Simulation summary

[vdW-DF-cx] tetragonal FeCo2Pt (P4/mmm, tetragonal): electronic density of states near the Fermi level (within about 0.4 eV) = 1.101 states/eV per atom, spin polarization P close to the Fermi level = -34.07 %, maximum local spin moment = 2.756 μB